amorphous In-Ga oxide (In:Ga = 1:1), Ga atom (bonded to 4 O; 3.56 Å from the defect) at interstitial H (charge -1; as a hydroxyl; nearest metals Ga at 2.4 Å, In at 2.6 Å, Ga at 2.9 Å, Ga at 3.0 Å and Ga at 3.1 Å)
functional: DFT-r2SCAN
remark: such values missed their lab check; a learned potential made the glass; metals trap two of the electrons, and in HSE06 such forms are almost never as stable as charge +1; includes a lasting rearrangement of the glass
⁷¹Ga quadrupole coupling C_Q (eQV_zz/h): 16.1 MHz
ηQ: 0.78

amorphous Ga2O3, Ga atom (bonded to 4 O; 3.02 Å from the defect) at interstitial H (charge -1; as H on metal; nearest metals Ga at 1.5 Å, Ga at 2.9 Å, Ga at 2.9 Å, Ga at 3.0 Å and Ga at 3.0 Å)
functional: DFT-r2SCAN
remark: such values missed their lab check; a learned potential made the glass; usually not the lowest form at this charge; includes a lasting rearrangement of the glass; the sign means little, as η is near 1
⁷¹Ga quadrupole coupling C_Q (eQV_zz/h): 8.7 MHz
ηQ: 0.94

amorphous ternary oxide containing indium and gallium in a mole ratio of 1 to 5, Ga atom (bonded to 4 O; 2.28 Å from the defect) at an O vacancy (charge +2; the missing O was bonded to 3 Ga; nearest metals Ga at 2.0 Å, Ga at 2.2 Å, Ga at 2.3 Å, Ga at 3.2 Å and Ga at 3.9 Å)
functional: DFT-r2SCAN
remark: such values missed their lab check; a learned potential made the glass
⁷¹Ga quadrupole coupling C_Q (eQV_zz/h): -32.0 MHz
ηQ: 0.46

non-crystalline In–Ga–Zn oxide with [In]:[Ga]:[Zn] = 2:1:3, Ga atom (bonded to 4 O; 2.76 Å from the defect) at interstitial H (charge -1; as a hydroxyl; nearest metals Ga at 2.4 Å, Zn at 2.5 Å, Zn at 2.5 Å, In at 2.5 Å and Zn at 2.6 Å)
functional: LAK on r²SCAN geometries
remark: such values missed their lab check; a learned potential made the glass; it may ionize in a larger cell; metals trap two of the electrons, and in HSE06 such forms are almost never as stable as charge +1; includes a lasting rearrangement of the glass
⁷¹Ga quadrupole coupling C_Q (eQV_zz/h): 18.2 MHz

a-InGaZnO4, Ga atom (bonded to 5 O at 1.85 to 2.02 Å), pristine structure from quench run 6
functional: LAK on r²SCAN geometries
remark: such values missed their lab check; a learned potential made the glass
⁷¹Ga quadrupole coupling C_Q (eQV_zz/h): -8.4 MHz

non-crystalline In–Ga–Zn oxide with [In]:[Ga]:[Zn] = 1:2:1, Ga atom (bonded to 4 O at 1.81 to 1.92 Å), pristine structure from quench run 1
functional: r²SCAN with semicore states
remark: such values missed their lab check; a learned potential made the glass; the sign means little, as η is near 1
⁷¹Ga quadrupole coupling C_Q (eQV_zz/h): 21.9 MHz

non-crystalline In–Ga–Zn oxide with [In]:[Ga]:[Zn] = 1:4:1, Ga atom (bonded to 6 O at 1.92 to 2.07 Å), pristine structure from quench run 1
functional: DFT-r2SCAN
remark: such values missed their lab check; a learned potential made the glass
⁷¹Ga quadrupole coupling C_Q (eQV_zz/h): -9.4 MHz
ηQ: 0.73

non-crystalline In–Ga–Zn oxide with [In]:[Ga]:[Zn] = 4:2:3, Ga atom (bonded to 4 O; 3.66 Å from the defect) at an O vacancy holding two H (charge 0; as two H on metals; the missing O was bonded to 3 In; nearest metals In at 1.9 Å, In at 2.2 Å, In at 2.3 Å, Zn at 2.9 Å and Zn at 3.2 Å)
functional: DFT-r2SCAN
remark: such values missed their lab check; a learned potential made the glass
⁷¹Ga quadrupole coupling C_Q (eQV_zz/h): 16.7 MHz
ηQ: 0.21

amorphous In-Ga-Zn oxide (In:Ga:Zn = 1:3:2), Ga atom (bonded to 6 O at 1.91 to 2.34 Å), defect-free, quenched sample 1
functional: LAK on r²SCAN geometries
remark: such values missed their lab check; a learned potential made the glass
⁷¹Ga quadrupole coupling C_Q (eQV_zz/h): 19.7 MHz

amorphous ternary oxide containing gallium and zinc in a mole ratio of 2 to 1, Ga atom (bonded to 4 O; 3.30 Å from the defect) at an O vacancy holding two H (charge 0; as two H on metals; the missing O was bonded to 3 Ga; nearest metals Ga at 1.6 Å, Ga at 2.2 Å, Ga at 3.1 Å, Zn at 3.2 Å and Ga at 3.3 Å)
functional: LAK on r²SCAN geometries
remark: such values missed their lab check; a learned potential made the glass
⁷¹Ga quadrupole coupling C_Q (eQV_zz/h): -13.4 MHz

amorphous In-Ga-Zn oxide (In:Ga:Zn = 1:3:6), Ga atom (with a share of the trapped electrons; neighbours O at 1.82, 1.87 and 1.93 Å; nearest metal Ga at 2.34 Å; 4.9 Å from the defect) at interstitial H (charge -1; as a hydroxyl; nearest metals Ga at 2.4 Å, Zn at 2.5 Å, Zn at 2.6 Å, Zn at 2.7 Å and Ga at 2.9 Å)
functional: HSE06 on r²SCAN geometries
remark: such values missed their lab check; a learned potential made the glass; metals trap two of the electrons, and in HSE06 such forms are almost never as stable as charge +1; includes a lasting rearrangement of the glass; the sign means little, as η is near 1
⁷¹Ga quadrupole coupling C_Q (eQV_zz/h): -19.7 MHz
ηQ: 0.92

amorphous ternary oxide containing gallium and zinc in a mole ratio of 5 to 1, Ga atom (bonded to 4 O; 3.48 Å from the defect) at interstitial H (charge -1; as H on metal; nearest metals Ga at 1.5 Å, Ga at 1.8 Å, Ga at 3.0 Å, Ga at 3.1 Å and Ga at 3.2 Å)
functional: DFT-r2SCAN
remark: such values missed their lab check; a learned potential made the glass; usually not the lowest form at this charge
⁷¹Ga quadrupole coupling C_Q (eQV_zz/h): 13.7 MHz
ηQ: 0.49

non-crystalline In–Ga–Zn oxide with [In]:[Ga]:[Zn] = 2:1:1, Ga atom (bonded to 4 O; 3.32 Å from the defect) at interstitial H (charge -1; as H on metal; nearest metals In at 1.9 Å, In at 2.0 Å, Ga at 3.2 Å, Ga at 3.3 Å and In at 3.3 Å)
functional: LAK on r²SCAN geometries
remark: such values missed their lab check; a learned potential made the glass; usually not the lowest form at this charge
⁷¹Ga quadrupole coupling C_Q (eQV_zz/h): -8.2 MHz

amorphous ternary oxide containing indium and gallium in a mole ratio of 2 to 1, Ga atom (bonded to 4 O; 2.62 Å from the defect) at interstitial H (charge +1; as a hydroxyl; nearest metals In at 2.5 Å, In at 2.6 Å, Ga at 2.6 Å, In at 2.6 Å and In at 2.7 Å)
functional: LAK on r²SCAN geometries
remark: such values missed their lab check; a learned potential made the glass
⁷¹Ga quadrupole coupling C_Q (eQV_zz/h): 37.4 MHz

amorphous In-Ga oxide (In:Ga = 1:2), Ga atom (bonded to 6 O; to 5 O without the defect; 4.00 Å from the defect) at an O vacancy holding two H (charge +2; as one H on metal and a hydroxyl; the missing O was bonded to 1 In and 2 Ga; nearest metals Ga at 1.8 Å, In at 2.1 Å, Ga at 2.2 Å, In at 3.3 Å and Ga at 3.6 Å)
functional: HSE06 on r²SCAN geometries
remark: such values missed their lab check; a learned potential made the glass; the structure isn't a minimum in HSE06
⁷¹Ga quadrupole coupling C_Q (eQV_zz/h): -9.2 MHz

non-crystalline In–Ga–Zn oxide with [In]:[Ga]:[Zn] = 10:1:1, Ga atom (bonded to 6 O at 1.97 to 2.05 Å), pristine structure from quench run 3
functional: r²SCAN with semicore states
remark: such values missed their lab check; a learned potential made the glass
⁷¹Ga quadrupole coupling C_Q (eQV_zz/h): -12.2 MHz